Task: estimate the PBE+D3 result for CdZnTe$_2$ (space group R3m).
Answer: orientationally averaged effective hole mass (harmonic average) 0.180 m0

Task: estimate the revTPSS result for Cd$_2$SSe (space group P$\bar{4}$m2) (-2.4% (001) biaxial strain, out-of-plane dimension fixed).
Answer: orientationally averaged effective hole mass (harmonic average) 0.244 m0, E$_{strained}$ − E$_{unstrained}$ 12.20 meV/atom and average in-plane stress (tensile positive) -2.917 GPa

Task: estimate the LDA result for MgZn2O3 (space group I4/mmm) (-0.75% uniaxial strain along [001]) (remark: doubtful).
Answer: orientationally averaged effective hole mass (harmonic average) 0.816 m0

Task: estimate the GGA-PBE result for rock-salt SrS (space group Fm-3m) (+0.75% biaxial strain in the (001) plane).
Answer: orientationally averaged effective hole mass (harmonic average) 0.526 m0

Q: What does r2SCAN+rVV10 give for antifluorite Rb$_2$S (P = 6 GPa) (remark: doubtful)?
A: The orientationally averaged effective hole mass (harmonic average) is 2.017 m0.

Task: estimate the r2SCAN+rVV10 result for ScInN2 (space group R3m) (at 2.5 GPa).
Answer: orientationally averaged effective hole mass (harmonic average) 0.927 m0

Q: What does GGA-PBEsol give for HfGeO$_4$ (space group Cmmm)?
A: The orientationally averaged effective hole mass (harmonic average) is 1.645 m0, the G$_{VRH}$ is 115.8 GPa, the Young's modulus E in the Hill approximation is 297.1 GPa, the ν$_{VRH}$ is 0.283, the longitudinal sound speed in the polycrystalline material is 6.922 km s⁻¹ and the isotropic aggregate V$_S$ is 3.808 km s⁻¹.

Task: estimate the GGA-PBEsol result for InGa$_2$AlP$_4$ (space group P$\bar{4}$m2).
Answer: orientationally averaged effective hole mass (harmonic average) 0.227 m0